compound & space group & case & functional & remark & result \\
\hline
bare (0001) face of ruthenium & - & HfCl4 adsorbed on a full inhibitor layer of trichloro(propyl)silane (bound by Si(nPr)Cl3 → SiC3H7Cl* + 2 Cl*; 1.3 per nm²), A = 1.57 nm² per cell & rev-vdW-DF2//r²SCAN+rVV10 & not checked against measurements; the inhibitors move aside, over an unknown barrier & molecular E_ads, negative for exothermic adsorption -1.99 eV \\
α-cristobalite SiO2(101) with a single-silanol density of 4.9 nm⁻² & - & band of the rock of CH3 bonded to C (mixed with the antisymmetric N-C stretch of CH3 bonded to N; the highest in wavenumber of 4 such; one mode per cell) at the reacting site after the step O-H* + Mo(NtBu)2(NMe2)2 → O-Mo(NtBu)2(NMe2)* + HNMe2, in-plane cell area of 1.6 nm² & rev-vdW-DF2 & such values missed their lab check in r2SCAN+rVV10; the product may have lower forms & vibrational frequency in the harmonic approximation 1143 cm-1 \\
NMe3 adsorbed on Si(100)-(2×1), with one OH and one H on each dimer, and every OH on the same side of the row & - & coverage 0.85 per nm², intact & ωB97M-V//r²SCAN+rVV10 & not checked against measurements & Ead (negative values indicate attraction to the surface) -0.69 eV \\
zinc-blende aluminum arsenide & - & substitutional antimony impurity at the aluminum site, each chemical potential set to the energy per atom of the pure element & r²SCAN with HSE06 band edges & not checked against measurements & energy of defect formation with the Fermi level at the gap centre 2.71 eV; stable charge state q at midgap EF 1 e \\
non-crystalline InGaZnO4 formed by cooling at 3 kelvin per picosecond & - & O atom (bonded to 2 Ga and 1 Zn at 1.86 to 2.00 Å), quenched structure 8, no defects & LAK on r²SCAN geometries & such values missed their lab check; a learned potential made the glass & electric quadrupole coupling constant C_Q of the O-17 nucleus 4.93 MHz \\
freestanding HfO2 membrane with (011) faces and 8 cation layers, derived from the monoclinic P21/c polymorph & - & after replacement of 3 O with 3 NH per 37 Å² on each of the two surfaces & HSE06 on r²SCAN+rVV10 geometries & not checked against measurements & γ_surf (mean of both faces, relative to the crystal and free NH3 and H2O at 0 K) 2.74 J m⁻²; E_rel w.r.t. bulk monoclinic P21/c, NH3(g) and H2O(g) at 0 K 795.8 meV per cation; substitution energy relative to the clean slab, per O replaced by NH, with NH3 as reactant and H2O as by-product (negative if exothermic) 0.874 eV \\
bare Mo(110) & - & reaction Ru(tmm)(CO)3 → C7H5O3Ru* + H* (by C-H scission; Ru(tmm)(CO)3 = tricarbonyl(trimethylenemethane)ruthenium) at a full inhibitor layer of ethanol (bound by EtOH → C2H5O* + ½ H2; 5.9 per nm²), 1.54 nm² cell & optB88-vdW//r²SCAN+rVV10 & not checked against measurements; an unconfirmed saddle; the inhibitors move aside, over an unknown barrier & apparent activation energy relative to the separated reactants 0.49 eV; surface reaction barrier starting from the adsorbed state 1.03 eV; inhibitor-induced shift in transition-state energy (inhibited minus uninhibited surface, each at its best site) 4.78 eV \\
wurtzite gallium(III) nitride & - & substitutional boron impurity at the gallium site next to a substitutional boron impurity at the gallium site, charge +1, spin 1/2, about C1 symmetry, nucleus: N with 1 B at 1.64 Å and 3 Ga at 1.99 to 2.01 Å, 2.49 Å from the atom with the most spin & DD-PBE0 on HSE06 geometries & - & isotropic hyperfine parameter A_iso of ¹⁴N 16.3 MHz; ¹⁴N anisotropic hyperfine constant b (A∥ = a + 2b) 4.41 MHz; ¹⁴N nuclear quadrupole coupling constant 0.91 MHz; integrated spin magnetization in the atom's Voronoi volume 0.083 electrons \\
gaseous (SiH2O)3 & - & name: cyclotrisiloxane & CCSD(T)//ωB97X-D3(BJ) & - & ionisation energy (vertical) 11.05 eV; adiabatic ionization energy (AIE) 10.62 eV \\
carbon & Fd-3m & substitutional lanthanum, charge state -1, free-carrier scattering neglected & r²SCAN + T-matrix and Boltzmann transport & this method missed its lab check on dopants that give free carriers; rough, as it's largely extrapolated to long waves & phononic thermal conductivity at room temperature with 1 × 10²¹ defects per cubic centimetre 77.4 W m-1 K-1 \\
P in place of one Cu atom 2.5 Å below the Cu(110) surface & - & - & rev-vdW-DF2 & this method missed its lab check on pure metals & substitution energy of P for Cu (P referenced to gas-phase PH3 minus 3/2 H2, Cu to solid Cu) -0.10 eV; solute segregation energy (zero at the corresponding site 3.7 Å deep, negative where this site is more stable) 0.02 eV \\